First-principles data

HfO2:(Ca,Nb) in the polar Pca2₁ phase, on 6.25% and 12.5% of cation sites respectively, stress-free, single Hf26Nb4Ca2O64 special quasirandom structure, collective polarization reversal through the nonpolar tetragonal intermediate; HSE06 on r2SCAN+rVV10 geometries (remark: the tetragonal structure is distorted); computed band-gap energy (at the transition state) 4.5 eV
rock salt Zn0.67Mg0.33O with Se on 4.17% of the anion sites, zero external stress, random alloy modelled by one Zn32Mg16O46Se2 SQS; HSE06 on r2SCAN+rVV10 geometries (remark: this method missed its lab check); computed band-gap energy (counting any defect levels) 3.0 eV
PtSSe (Se-Pt-S from the top) on PtS2 in the AbC AbC stacking, stacking sequence read from the bottom up, capital letters denote anions, lattice-matched by strain; DFT-LDA (remark: not checked against measurements); computed band-gap energy 0.4 eV
anatase polymorph of TiO2 with 1 Be and 2 Sb incorporated substitutionally at Ti sites for every 16 formula units, lowest-energy config. found, stress σ = 0, s.g. P1; HSE06 on r2SCAN+rVV10 geometries (remark: not checked against measurements); computed band-gap energy 3.9 eV
180° DW on (010) in o-HfO2 (Pca21), Pbca-like wall (tetragonal mode reversed, polar layers in register), ε_a = -1.5%, ε_b = 0%; HSE06 on r2SCAN+rVV10 geometries (remark: not checked against measurements); computed band-gap energy (of a single domain, on the supercell's k-mesh) 6.1 eV
Hf0.5Zr0.5O2:(Sc,V) in the polar Pca2₁ phase, on 9.38% and 9.38% of cation sites respectively, zero external stress, random alloy modelled by one Hf13Zr13Sc3V3O64 SQS; HSE06 on r2SCAN+rVV10 geometries (remark: not checked against measurements); computed band-gap energy (counting any defect levels) 3.0 eV
monolayer H-WTe2 on a polar monolayer of CuInP2S6, √3×√3 on 1×1 cells, rotated by 30°, the polar layer strained to fit, the polar layer's dipole towards H-WTe2, which lies on its side with the Cu; HSE06 on r2SCAN+rVV10 geometries (remark: not checked against measurements); computed band-gap energy 1.4 eV
wurtzite-type AlN doped with titanium on 2.08% of the cation sites and carbon on 2.08% of the anion sites, zero external stress, random alloy modelled by one Al47TiCN47 SQS; r²SCAN (remark: the same calculation in HSE06 missed its lab check); computed band-gap energy (counting any defect levels) 3.9 eV
(Zn, Sn)-codoped w-GaN with Zn on 8.33% and Sn on 8.33% of cation sites, zero external stress, single Ga40Zn4Sn4N48 SQS cell, concerted ferroelectric switching via layered hexagonal geometry; HSE06 on r2SCAN+rVV10 geometries; computed band-gap energy (at the transition state) 2.1 eV
P42/nmc tetragonal HfO2 containing 6.25% calcium and 12.5% tantalum on the metal sites, zero external stress, random alloy modelled by one Hf26Ta4Ca2O64 SQS; HSE06 on r2SCAN+rVV10 geometries (remark: not checked against measurements; the tetragonal cell is distorted, and is tetragonal only on average); computed band-gap energy (counting any defect levels) 5.5 eV
6-layer MoS2 stacked AbA BcB AbA CaC BcB CaC from bottom to top, site letters run upward through the stack, cations lowercase and anions uppercase; HSE06 on r2SCAN+rVV10 geometries (remark: not checked against measurements); computed band-gap energy 1.4 eV
silicon-doped rocksalt ZnO, dopant site fraction 2.08%, compensating cation-vacancy site fraction 2.08%, zero external stress, random alloy modelled by one Zn46SiO48 SQS; HSE06 on r2SCAN+rVV10 geometries (remark: this method missed its lab check); computed band-gap energy (counting any defect levels) 2.8 eV
Gd-substituted Pbca HfO2 (antipolar orthorhombic), Gd/(all cations) = 12.5%, compensating O vacancy site fraction = 3.12%, coherent with the (111) plane of the polar phase at +2% biaxial strain, in its own most stable orientation, one SQS supercell (Hf28Gd4O62); HSE06 on r2SCAN+rVV10 geometries (remark: not checked against measurements; 4f levels left out); computed band-gap energy (counting any defect levels) 5.6 eV
rock salt AlN with Zn on 25% of the cation sites and Ge on 25% of the cation sites, stress-free, one quasi-random Al24Zn12Ge12N48 cell; HSE06 on r2SCAN+rVV10 geometries (remark: this method missed its lab check); computed band-gap energy (counting any defect levels) 2.7 eV
anatase TiO2 with 1 Er for Ti and 1 Ta for Ti in 16 formula units, lowest arrangement found, stress-free, space group P1; GGA-PBEsol (remark: not checked against measurements; 4f levels left out); computed band-gap energy 2.1 eV
Ruddlesden-Popper Sr5Ti4O13 with Ti-site Hf substitution (x = 1/2 per formula unit), cell and ions fully relaxed at 0 GPa, C2; HSE06 on r2SCAN+rVV10 geometries (remark: not checked against measurements); computed band-gap energy 3.4 eV
S-for-anion substituted Pca21 Hf0.5Zr0.5O2, 6.25% of the anion sites, no applied stress, one quasirandom Hf16Zr16O60S4 supercell, lowest-energy route found for polarity inversion of 32 f.u., path unconstrained; HSE06 on r2SCAN+rVV10 geometries; computed band-gap energy (at the transition state) 3.8 eV
parallel bilayer of GaSe-type GaTe in AbbA BccB stacking, site letters run upward through the stack, cations lowercase and anions uppercase; rev-vdW-DF2 (remark: not checked against measurements); computed band-gap energy 0.9 eV
polar o-Hf0.5Zr0.5O2 with 12.5% of the cations replaced by Ga and 3.12% of the O sites left vacant as compensation, (001)-oriented film at +2% epitaxial strain, biaxial, one Hf14Zr14Ga4O62 special quasirandom structure, uniform switching through the Pbcm phase, oxygen ions passing through the cation planes; HSE06 on r2SCAN+rVV10 geometries (remark: the polar phase is strongly distorted; includes an atom's hop to another site); computed band-gap energy (at the transition state) 4.8 eV
an NbOI2-type monolayer of NbOI2, at -1% biaxial strain, relaxed from a polar start; HSE06 on r2SCAN+rVV10 geometries (remark: not checked against measurements); computed band-gap energy 1.6 eV
Sr-Hf co-doped h-BN-like GaN (8.33% Sr, 8.33% Hf of cation sites), constrained to be planar, zero external stress, random alloy modelled by one Ga40Sr4Hf4N48 SQS; HSE06 on r2SCAN+rVV10 geometries (remark: this method missed its lab check); computed band-gap energy (counting any defect levels) 2.2 eV
antipolar orthorhombic (Pbca) Hf0.5Zr0.5O2 with Zn on 3.12% of the cation sites and compensating vacancies on 1.56% of the O sites, clamped to the polar phase's (111) plane at -2% biaxial strain, in its own lowest orientation, one quasi-random Zr16Hf15ZnO63 cell; r²SCAN (remark: not checked against measurements); computed band-gap energy (counting any defect levels) 4.2 eV
HfO2:(Sc,V) in the polar Pca2₁ phase, on 3.12% and 3.12% of cation sites respectively, zero external stress, random alloy modelled by one Hf30ScVO64 SQS; r²SCAN (remark: not checked against measurements); computed band-gap energy (counting any defect levels) 1.9 eV
polar o-Hf0.5Zr0.5O2 with 6.25% of the cations replaced by Ho and 1.56% of the O sites left vacant as compensation, stress-free, single Hf15Zr15Ho2O63 special quasirandom structure, collective polarization reversal through the nonpolar tetragonal intermediate; HSE06 on r2SCAN+rVV10 geometries (remark: 4f levels left out); computed band-gap energy (at the transition state) 5.3 eV